Relaxed structures from a DFT study of SiH2CH3 adsorbed on Ru/Si-terminated CsCl-type RuSi(110) precovered with 6.2 CO per nm²

They can include metastable forms and reference structures, such as a clean host or a free molecule. Learned potentials proposed many of the starting structures, and made any amorphous part.

A slab (C7H5O6Ru32Si33), relaxed in rev-vdW-DF2 with the first 32 atoms held:
83
Lattice="10.1525 0 0 -3.3842 9.5719 0 0 0 22.5" pbc="T T F"
Ru 0.846 1.196 6
Si 3.384 1.196 6
Ru 5.922 1.196 6
Si 8.46 1.196 6
Si 0 3.59 6
Ru 2.538 3.59 6
Si 5.076 3.59 6
Ru 7.614 3.59 6
Ru -0.846 5.982 6
Si 1.692 5.982 6
Ru 4.23 5.982 6
Si 6.768 5.982 6
Si -1.692 8.375 6
Ru 0.846 8.375 6
Si 3.384 8.375 6
Ru 5.922 8.375 6
Si 0 0 8.072
Ru 2.538 0 8.072
Si 5.076 0 8.072
Ru 7.614 0 8.072
Ru -0.846 2.393 8.072
Si 1.692 2.393 8.072
Ru 4.23 2.393 8.072
Si 6.768 2.393 8.072
Si -1.692 4.786 8.072
Ru 0.846 4.786 8.072
Si 3.384 4.786 8.072
Ru 5.922 4.786 8.072
Ru -2.538 7.179 8.072
Si 0 7.179 8.072
Ru 2.538 7.179 8.072
Si 5.076 7.179 8.072
Si 3.406 1.221 10.146
Si 8.45 1.18 10.146
Si 5.099 3.606 10.141
Ru -0.861 6.003 10.146
Ru 4.269 5.967 10.135
Si 6.784 6.012 10.149
Si -1.689 8.403 10.138
Ru 0.815 8.414 10.132
Ru 0.838 1.206 10.175
Ru 5.935 1.186 10.178
Si -0.006 3.58 10.159
Ru 2.565 3.578 10.15
Ru 7.627 3.586 10.173
Si 1.66 5.931 10.151
Si 3.364 8.347 10.156
Ru 5.909 8.381 10.182
Si 10.122 0.003 12.185
Si 1.699 2.433 12.199
Si 6.781 2.358 12.185
Ru 0.798 4.697 12.217
Si -1.648 4.807 12.188
Si 3.437 4.797 12.21
Ru 2.415 7.018 12.15
Si 4.976 7.124 12.216
Si -0.017 7.245 12.187
Si 1.679 9.479 12.208
Ru 2.602 0.118 12.305
Ru 9.239 2.308 12.346
Ru 4.305 2.501 12.314
Ru 6.011 4.887 12.303
Ru -2.451 7.275 12.311
Ru 4.149 9.451 12.358
H 0.803 4.784 13.997
C 2.466 0.184 14.199
C -0.822 2.407 14.238
C 4.442 2.355 14.204
C 6.224 4.729 14.184
C 7.461 7.382 14.197
C 4.081 9.36 14.248
Si 1.62 6.209 14.289
H 0.485 6.922 14.975
O 2.381 0.25 15.348
O 6.393 4.631 15.323
H 3.535 4.927 15.297
O 7.298 7.476 15.337
O 4.552 2.278 15.352
O -0.761 2.469 15.39
O 4.008 9.258 15.398
C 2.791 5.651 15.654
H 3.33 6.528 16.047
H 2.224 5.197 16.48

A slab (C7H5O6Ru32Si33), relaxed in rev-vdW-DF2 with the first 32 atoms held:
83
Lattice="10.1525 0 0 -3.3842 9.5719 0 0 0 22.5" pbc="T T F"
Ru 0.846 1.196 6
Si 3.384 1.196 6
Ru 5.922 1.196 6
Si 8.46 1.196 6
Si 0 3.59 6
Ru 2.538 3.59 6
Si 5.076 3.59 6
Ru 7.614 3.59 6
Ru -0.846 5.982 6
Si 1.692 5.982 6
Ru 4.23 5.982 6
Si 6.768 5.982 6
Si -1.692 8.375 6
Ru 0.846 8.375 6
Si 3.384 8.375 6
Ru 5.922 8.375 6
Si 0 0 8.072
Ru 2.538 0 8.072
Si 5.076 0 8.072
Ru 7.614 0 8.072
Ru -0.846 2.393 8.072
Si 1.692 2.393 8.072
Ru 4.23 2.393 8.072
Si 6.768 2.393 8.072
Si -1.692 4.786 8.072
Ru 0.846 4.786 8.072
Si 3.384 4.786 8.072
Ru 5.922 4.786 8.072
Ru -2.538 7.179 8.072
Si 0 7.179 8.072
Ru 2.538 7.179 8.072
Si 5.076 7.179 8.072
Si 3.396 1.208 10.147
Si 8.463 1.186 10.134
Si 5.113 3.573 10.135
Ru -0.873 6.014 10.126
Si 6.777 5.994 10.141
Si -1.703 8.402 10.131
Ru 0.801 8.416 10.129
Ru 0.834 1.224 10.153
Ru 5.959 1.173 10.153
Si 0.009 3.604 10.158
Ru 2.595 3.583 10.22
Ru 7.636 3.587 10.16
Ru 4.239 5.943 10.207
Si 1.687 5.972 10.189
Si 3.365 8.341 10.167
Ru 5.911 8.372 10.156
Si -0.008 0.033 12.196
Si 6.826 2.342 12.187
Si 1.664 2.426 12.187
Si -1.662 4.822 12.197
Ru 0.724 4.83 12.212
Si 5.041 7.147 12.181
Si -0.077 7.218 12.166
Ru 2.37 7.26 12.211
Si 1.698 9.554 12.187
Ru 2.496 0.096 12.302
Ru 4.385 2.331 12.314
Ru 9.283 2.37 12.325
Si 3.588 4.657 12.306
Ru 6.035 4.803 12.31
Ru -2.521 7.245 12.296
Ru 4.269 9.488 12.328
H 0.704 5.03 13.953
Si 2.329 5.524 13.983
H 2.239 7.219 13.952
C 4.296 2.37 14.207
C -0.766 2.474 14.213
C 6.18 4.683 14.199
C 7.379 7.373 14.174
C -0.699 9.484 14.182
C 4.098 9.463 14.214
O 6.302 4.598 15.346
O 7.189 7.487 15.309
O -0.568 9.343 15.322
O 4.263 2.394 15.363
O -0.674 2.548 15.364
O 3.985 9.415 15.364
C 2.66 5.334 15.815
H 2.575 4.28 16.114
H 3.674 5.686 16.053
H 1.934 5.929 16.388

A slab (C6O6Ru32Si32), relaxed in rev-vdW-DF2 with the first 32 atoms held:
76
Lattice="10.1525 0 0 -3.3842 9.5719 0 0 0 22.5" pbc="T T F"
Ru 0.846 1.196 6
Si 3.384 1.196 6
Ru 5.922 1.196 6
Si 8.46 1.196 6
Si 0 3.59 6
Ru 2.538 3.59 6
Si 5.076 3.59 6
Ru 7.614 3.59 6
Ru -0.846 5.982 6
Si 1.692 5.982 6
Ru 4.23 5.982 6
Si 6.768 5.982 6
Si -1.692 8.375 6
Ru 0.846 8.375 6
Si 3.384 8.375 6
Ru 5.922 8.375 6
Si 0 0 8.072
Ru 2.538 0 8.072
Si 5.076 0 8.072
Ru 7.614 0 8.072
Ru -0.846 2.393 8.072
Si 1.692 2.393 8.072
Ru 4.23 2.393 8.072
Si 6.768 2.393 8.072
Si -1.692 4.786 8.072
Ru 0.846 4.786 8.072
Si 3.384 4.786 8.072
Ru 5.922 4.786 8.072
Ru -2.538 7.179 8.072
Si 0 7.179 8.072
Ru 2.538 7.179 8.072
Si 5.076 7.179 8.072
Ru 2.586 3.555 10.118
Ru 4.304 5.931 10.134
Ru -0.921 6.032 10.134
Si 1.692 5.983 10.133
Ru 0.798 8.408 10.118
Ru 0.841 1.199 10.175
Si 3.383 1.196 10.159
Ru 5.927 1.193 10.175
Si 8.46 1.196 10.162
Si 0.025 3.62 10.159
Si 5.082 3.583 10.167
Ru 7.644 3.572 10.167
Si 6.768 5.982 10.157
Si 3.359 8.345 10.159
Si -1.699 8.38 10.167
Ru 5.892 8.392 10.167
Ru 0.839 4.843 12.074
Ru 2.547 7.124 12.074
Si 10.115 -0.001 12.197
Si 6.807 2.393 12.197
Si 1.706 2.479 12.197
Si -1.648 4.799 12.199
Si 5.032 7.166 12.2
Si 1.678 9.487 12.197
Ru 7.553 0.016 12.348
Ru -0.783 2.38 12.348
Ru 4.189 2.414 12.303
Ru 5.984 4.735 12.316
Si 3.335 4.787 12.315
Si 0.05 7.178 12.316
Ru 7.548 7.223 12.316
Ru -0.809 9.543 12.303
C 2.293 0.195 14.177
C 4.468 2.189 14.177
C -0.791 2.546 14.236
C 5.841 4.817 14.213
C -2.461 7.138 14.213
C 4.177 9.42 14.236
O 2.102 0.35 15.304
O 4.655 2.031 15.305
O -0.79 2.651 15.386
O 5.739 4.867 15.361
O -2.36 7.082 15.361
O 4.176 9.314 15.386
